Computed values

crystal, space group, theory, result
H5 Os1 Y1, Cmcm, HSE06 hybrid DFT, computed energy gap 2.54 eV
KCeHg2Br8, P-1, r²SCAN+rVV10, site-projected magnetic moment of Ce 1.01 μB